First-principles data

DFT-PBEsol predicts that Pb2CGe (P3m1) has a heat of formation of 1.1 eV atom⁻¹. PBE+U gives Ca4NiFe8O17 (P1) a heat of formation of -2.1 eV atom⁻¹. DFT-PBE predicts that BiScO3 (Pm-3m) has a heat of formation of -2.0 eV atom⁻¹. DFT-PBEsol gives Co2PtSi6 (Immm) a heat of formation of -0.6 eV atom⁻¹.